Calculated properties

According to binary-encounter-Bethe (BEB) theory on Hartree-Fock orbitals with an ωB97M-V threshold, gaseous LaCl2(NiPr2) (name: dichloro(diisopropylamido)lanthanum) (remark: not checked against measurements) has an electron-impact total ionization cross section (TICS) at 8 eV of 0.0224 Å², an electron-impact total ionization cross section (TICS) at 10 eV of 0.430 Å², an electron-impact total ionization cross section (TICS) at 12 eV of 1.09 Å², an electron-impact total ionization cross section (TICS) at 15 eV of 4.09 Å², an electron-impact total ionization cross section (TICS) at 20 eV of 10.4 Å² and an electron-impact total ionization cross section (TICS) at 30 eV of 19.3 Å².

According to HSE06 on r²SCAN geometries, an O atom (bonded to 4 In at 2.13 to 2.21 Å) in amorphous In2O3 (defect-free, quenched sample 7) (remark: such values missed their lab check; a learned potential made the glass) has an oxygen-17 quadrupolar coupling C_Q of -1.13 MHz.

According to DFT (PBEsol), Ir randomly substituted for Ru in Ru (ruthenium) (space group P6_3/mmc) (6.2 defects per 100 lattice sites) has a density of states at the Fermi level of 0.91 states/(eV atom).

At the LAK on r²SCAN geometries level, an In atom (bonded to 5 O and 1 H; to 5 O without the defect; 1.96 Å from the defect) at interstitial H (charge -1; as H on metal; nearest metals In at 2.0 Å, In at 2.0 Å, Zn at 2.6 Å, Zn at 3.0 Å and Ga at 3.2 Å) in amorphous In-Ga-Zn oxide (In:Ga:Zn = 5:1:3) (remark: such values missed their lab check, which had only other elements; a learned potential made the glass; usually not the lowest form at this charge) shows a ¹¹⁵In C_Q of 154 MHz.

At the r²SCAN molecular dynamics level, one impact of a neutral 25 eV Br atom on clean (-111) surface of monoclinic HfO2 (along the surface normal, aiming point 0.1 Å from the uppermost Hf atom, trajectory missing O at the top by 1.69 Å and Hf 0.9 Å below the top by 0.10 Å, 0 K slab, depth d > 0 below the host's highest atom, d < 0 above it) (remark: one trajectory, not a mean) shows a depth of the projectile at t = 1.2 fs of -3.66 Å, a depth of the projectile at t = 9.2 fs of -3.03 Å, a depth of the projectile at t = 17.3 fs of -2.40 Å, a depth of the projectile at t = 25.3 fs of -1.77 Å, a depth of the projectile at t = 33.5 fs of -1.14 Å and a depth of the projectile at t = 42.8 fs of -0.66 Å.

According to optB88-vdW//rev-vdW-DF2, c-CH2CH2CH2CH2CH2CH2CH2CH/Ir(100) (remark: the same calculation in rev-vdW-DF2 missed its lab check) has a formation energy relative to CH4(g) and H2(g) of 4.87 eV.

At the r2SCAN meta-GGA level, O_i in a-In-Zn-O (In:Zn = 5:1) (avg. over sites) (remark: a learned potential made the glass; not checked against measurements; it may sooner change its charge at most sites; a lower hop is often missed) shows a lowest single-hop barrier (charge -2, the spare oxide ion moves on) of 0.85 eV and a lowest single-hop barrier (charge 0, the O-O bond passes to another pair of O) of 1.08 eV.

At the level of a mean-field microkinetic model on RPBE//rev-vdW-DF2 (worse than guessing on published processes), thermal ALD of MoSi2 on Si-terminated hexagonal MoSi2(10-11) from MoCl4, then SiH2I2 (doses: 10 Pa for 2 s then 100 Pa for 10 s, with 5 s purges) (remark: this model missed its lab check; some by-products' volatility is assumed; saturation is unsure, as dense layers rebuild the surface; no growth of MoSi2; that may be false, as this functional puts deposition too far uphill) shows a net per-cycle Mo growth at 100 °C of 0.00 atoms/nm², a net per-cycle Si growth at 100 °C of 0.00 atoms/nm², a net per-cycle Mo growth at 200 °C of 0.00 atoms/nm², a net per-cycle Si growth at 200 °C of 0.00 atoms/nm², a net per-cycle Mo growth at 300 °C of 0.00 atoms/nm² and a net per-cycle Si growth at 300 °C of -0.023 atoms/nm².

At the DFT (PBEsol) level, the band of the O-H stretch of weakly hydrogen-bonded OH bonded to Hf and Si (one mode per cell) at the reacting site after the step Ge-O-H* + Hf(NMe2)4 → Ge-O-Hf(NMe2)3* + HNMe2 (earlier: GeCl4 binds at O-H and loses Cl as HCl, then H2O replaces the grafted group's Cl with OH, releasing HCl (three times)) on α-cristobalite SiO2(101) with 4.9 single silanols per nm² (1.6 nm² cell) (remark: such values missed their lab check in r2SCAN+rVV10; the product may have lower forms) shows a band position (harmonic approximation) of 3521 cm^-1.

According to r²SCAN+rVV10, pyridine adsorbed on Ge(111), with one H on each top Ge atom (coverage 0.80 per nm², intact) has a Bader net charge on the adsorbed molecule or its fragments of 0.00 e and an adsorption-induced vacuum level shift of -0.30 eV.

According to rev-vdW-DF2, a parallel bilayer of H-WTe2 on SnS2 in AbC CaC stacking (anion positions in capital letters, lowest plane first, strained to remove the lattice mismatch) (remark: not checked against measurements; rough, as the gap is nearly or fully closed) has a change in electrostatic potential from the bottom vacuum to the top vacuum of 398.8 mV.

According to DD-PBE0 on HSE06 geometries, Au on Si's site next to Sb on Si's site in diamond cubic Si (space group Fd-3m) (charge -1, spin 1/2, about Cs symmetry, nucleus: Si with 4 Si at 2.34 to 2.36 Å, 5.82 Å from the atom with the most spin, mean of 2 alike) has an integrated spin magnetization in the atom's Voronoi volume of 0.015 electrons.

According to TASK, an interfacial N dangling bond backed by three Ga, with F added, in SiO2 on the polar faces of GaN (at a depth of 1.1 Å in GaN, measured from interface 2 between its N face (000-1) and SiO2) (remark: one site in one model; a metastable level in HSE06; a lower structure may be missing; the passivant doesn't stay bonded at the defect; the defect moves or rebonds away from this site; the same calculation in HSE06 missed its lab check) has a trap energy E_T − E_V for the 0/-1 transition, with respect to the GaN valence band of 1.77 eV and a trap energy E_T − E_V for the -1/-2 transition, with respect to the GaN valence band of 1.77 eV.

According to HSE06 hybrid DFT, platinum substituting for gallium in monoclinic gallium oxide (charge 0, spin 1/2, on the Ga site with 6 O at a mean 2.00 Å, about C1 symmetry, nucleus: Ga with 6 O at 1.94 to 2.06 Å, 3.1 Å from the atom with the most spin) (remark: the sign means little, as η is near 1) has a ⁶⁹Ga quadrupolar coupling constant C_Q of 6.78 MHz and an EFG asymmetry parameter η of 0.97.

At the rev-vdW-DF2 on r²SCAN+rVV10 geometries level, one NH3 molecule on a free-standing h-BN sheet one atomic layer thick with a hole made by removing 16 atoms in four pyrene-fused rings, its 10 edge atoms each bearing a single H (the defect, once relaxed, is different on its two sides, one of which is termed upper) (remark: r2SCAN+rVV10 missed its lab check on the few such cases measured) shows an adsorption energy (in its physisorption well on the way out below, negative if bound) of -0.310 eV and an adsorption energy (in its physisorption well on the upper side on the way in, negative if bound) of -0.320 eV.

At the HSE06 on r²SCAN geometries level, an H atom (neighbours Ga at 1.56 Å (which has 3 O); nearest O at 2.77 and 2.84 Å) at an O vacancy holding one H (charge -1; as H on metal; the missing O was bonded to 1 In and 2 Ga; nearest metals Ga at 2.0 Å, Ga at 2.2 Å, In at 2.3 Å, In at 2.8 Å and In at 3.5 Å) in amorphous In-Ga oxide (In:Ga = 1:1) (remark: such values missed their lab check, which had only other elements; a learned potential made the glass; metals trap two of the electrons, and in HSE06 such forms are almost never as stable as charge +1; includes a lasting rearrangement of the glass) shows a C_Q(²H) of 0.076 MHz and an EFG asymmetry parameter η of 0.10.

According to TASK on r²SCAN geometries, c-SrTiO3:Ce (Pm-3m) with Ce_Ti on 12.5% of Ti sites, 2.1×10²¹ cm⁻³ (periodic dopants in the neutral charge state, lattice vectors of the r2SCAN-relaxed undoped host, spin-orbit effects omitted) (remark: not checked against measurements; forms that distort the whole host were lower) has a doping-induced valence band edge shift (aligned at the host cores) of -0.083 eV, a spectral weight P_Km(k) of the valence band edge state of 98 %, a Ce contribution to the valence band maximum of 0.0 %, a shift of the conduction band minimum on doping, referenced to the host atomic cores of 0.091 eV, an unfolded spectral weight of the conduction band minimum of 62 % and a Ce share of the CB edge of 0.1 %.

At the r2SCAN meta-GGA level, Sc in solid solution in Ta4N5 (space group I4/m) (chemical potentials bounded by the elemental phases or spontaneous vacancy formation, competing compounds not considered) (remark: not checked against measurements; this route is in doubt) shows an equilibrium interstitial diffusion activation energy Q in the Ta-rich limit, measured from its lowest-energy site of 5.49 eV and an equilibrium interstitial diffusion activation energy Q in the N-rich limit, measured from its lowest-energy site of 7.45 eV.

At the PBE0-D3(BJ)//ωB97X-D3(BJ) level, the product complex of the gas-phase reaction MoOCl4 + Si(OH)3(Si(OH)3) → MoO(Si(OH)3)Cl3 + SiCl(OH)3 (singlet; second reactant: a molecular model of an oxygen vacancy, which is an Si-Si bond; surface modeled: silica) (remark: not checked against measurements) shows a relative enthalpy at 298 K (vs. separated reactants) of -145.5 kJ mol⁻¹.

According to HSE06 hybrid DFT, substitutional tin (Sn_In) with additional fluorine near the a-HfO2/a-In2O3 heterointerface (z = 3.0 Å into amorphous In2O3, with z = 0 at interface 1) (remark: one site in one model; a metastable level; the glass itself may hold the carrier; involves a charge at which the stack's own anions bond to each other; this method missed its lab check) has a thermodynamic charge-state transition energy (+2/+1) measured from the valence band top of amorphous In2O3 of 1.37 eV.

According to r2SCAN meta-GGA, a Ga atom (bonded to 5 O; 3.18 Å from the defect) at an O vacancy with one H 6.0 Å away (charge -1; as H on metal; the missing O was bonded to 1 In and 2 Ga; the metals nearest to the vacant site are In at 2.0 Å, Zn at 2.3 Å, Ga at 2.5 Å, Ga at 3.0 Å and In at 3.1 Å) in amorphous 2:3:1 indium-gallium-zinc oxide (remark: such values missed their lab check; a learned potential made the glass; it may ionize in a larger cell; metals trap two of the electrons, and in HSE06 such forms are almost never as stable as charge +1; the sign means little, as η is near 1) has a ⁷¹Ga quadrupole coupling constant (C_Q) of 17.1 MHz and an EFG asymmetry parameter η of 0.95.

At the rev-vdW-DF2 level, an ordered monolayer of the phosphonic acid C11H25O3P (R-PO(OH)2 → RPO3H* + H*, R = undecyl, H* on a surface anion) on clean rutile SnO2 (110) surface (surface density 4.66 molecules per nm², 2 in each cell) (remark: this kind of calculation missed its lab check; sensitive to the slab's thickness; such changes were mostly too negative; not every molecule is bonded to the surface; a proton has passed between the heads, so the equation gives their average form) shows a coating-induced work function change Δφ from the vacuum level shift under flat-band conditions of -1.46 eV.

At the r2SCAN meta-GGA level, a Zn atom (bonded to 4 O; 2.06 Å from the defect) at an O vacancy (charge +2; the missing O was bonded to 1 Ga and 2 Zn; nearest metals Zn at 2.1 Å, Zn at 2.1 Å, Ga at 2.5 Å, Zn at 2.9 Å and Zn at 3.3 Å) in Ga-Zn-O in the amorphous phase (Ga:Zn at. ratio 1:2) (remark: not checked against measurements; a learned potential made the glass; includes a lasting rearrangement of the glass; without the cell's charged background, about 0.2 eV higher per unit of positive charge; with the core hole its sign may differ) shows a Zn 1s BE shift (initial state only) vs. mean Zn BE of the defect-free film of 0.06 eV and a Zn 1s binding energy shift in the initial-state approximation, relative to the same atom without the defect of 0.12 eV.

According to G0W0@ωB97X-D3(BJ)//ωB97X-D3(BJ), gaseous TaHF3 (name: trifluorohydridotantalum) (remark: not checked against measurements) has an ionization energy of occupied level 7, counted from the highest, degenerate levels grouped of 16.7 eV, an ionization energy of occupied level 8, counted from the highest, degenerate levels grouped of 17.5 eV, an ionization energy of occupied level 9, counted from the highest, degenerate levels grouped of 36.3 eV and an ionization energy of occupied level 10, counted from the highest, degenerate levels grouped of 37.1 eV.

According to ωB97M-V/SMD//B3LYP-D4, the first transition state in the aqueous cleavage of the Si-O bond of Si(OH)3-OPO(OH)2 (a cluster model of phosphosilicate glass) by HO2⁻ (keeping its O-O bond) (3 further explicit waters, etchant at 1 mol/L, associative path; at this point: Si-O forms and 2 H transfers) has a Wiberg bond index of the Si–O bond to the leaving group of 0.61, a net atomic charge of the silicon centre from intrinsic atomic orbitals of 1.87 e, a leaving-oxygen IAO charge of -0.99 e and a Wiberg bond index of the forming Si–O bond of 0.41.

According to RPBE on r²SCAN geometries, the recoil ejection of SiF from the surface of β-Si3N4(0001) functionalized with 6.0 F/nm² and 6.0 NH/nm² (kick 50° from the outward normal at a random open azimuth to the group SiF as a whole, which has 3 Si-N bonds to the surface and whose Si lies 1.28 Å below the highest atom, 1.50 nm² cell at 0 K) (remark: not checked against measurements) has an unrelaxed binding energy of SiF (cost of removal as a neutral unit, all atoms fixed) of 11.87 eV.

At the binary-encounter-Bethe (BEB) theory on Hartree-Fock orbitals with an ωB97M-V threshold level, gaseous TaCl2 (name: tantalum dichloride) (remark: not checked against measurements; a ground state's spin is unsure) shows an electron-impact ionisation rate coefficient for Maxwellian electrons at kT = 2 eV of 5.6e-16 m³/s, an electron-impact ionisation rate coefficient for Maxwellian electrons at kT = 3 eV of 3.7e-15 m³/s and an electron-impact ionisation rate coefficient for Maxwellian electrons at kT = 5 eV of 2e-14 m³/s.

At the r²SCAN on HSE06 geometries level, C on Si's site next to F on C's site in 4H-SiC (space group P63mc) (4H polytype, charge 0, spin 1/2, on the hexagonal site of Si and the quasi-cubic site of C, about Cs symmetry, nucleus: C with 1 C at 1.57 Å and 3 Si at 1.90 to 1.95 Å, 1.57 Å from the atom with the most spin, mean of 2 alike) (remark: in a test radical the isotropic part was over 25% off the all-electron value) shows an isotropic ¹³C hyperfine coupling constant of -16.0 MHz and an axial component b of the carbon-13 hyperfine tensor (A∥ = a + 2b) of 1.61 MHz.

According to r²SCAN+rVV10, an individual Ag adatom on Mo(110) at +1.5% (tensile) in-plane biaxial strain has a shortest adatom–Mo bond length at the saddle point of the hop with the lowest activation energy of 2.70 Å, a h_TS of the easiest hop (zero at the clean surface's outermost atom) of 2.26 Å, a Bader charge at the transition state of the lowest-barrier hop of -0.23 e and an abs(μ_spin) on the adatom (Hirshfeld, easiest-hop saddle) of 0.00 μB.

According to PBE0-D3(BJ) on r²SCAN+rVV10 geometries, the reaction Si-O + H2S → Si-SH + H-O of one molecule with one Si-O bond in organosilicate glass (SiCOH) with one methyl group to three Si (modelled as Si30C10O55H30) (at one 1.62 Å bond picked as typical, with the attacked Si bonded to 4 O, and the leaving O to 2 Si at an angle of 137° to the bond) (remark: the glass is a bond-switching model; the attacked bond doesn't fully break) has a computed Γ-point band gap of the cell at the transition state of 6.44 eV and a computed E_g(Γ) of the product cell of 6.25 eV.

According to HSE06 hybrid DFT, an aluminum–tantalum defect pair (Al_Hf–Ta_Hf) in ordered Hf0.5Zr0.5O2 (space group Pc) (polar orthorhombic phase, Hf and Zr in alternate (001) planes, charge +1, spin 1/2, about C1 symmetry, nucleus: Al with 6 O at 1.91 to 1.98 Å, part of the defect, 1.95 Å from the atom with the most spin) (remark: the isotropic part lacks core polarization) has a ²⁷Al isotropic hyperfine coupling constant of -26.5 MHz and a ²⁷Al anisotropic hyperfine constant b (A∥ = a + 2b) of 0.94 MHz.

According to rev-vdW-DF2, the reaction SiHN(CH2CH(CH3)(O))(CH3)2* → SiN(CH2CH(CH3)(O))(CH3)2* + H* on Ni(111) (remark: not checked against measurements) has a ΔE_r (each adsorbed species calculated separately) of -0.26 eV.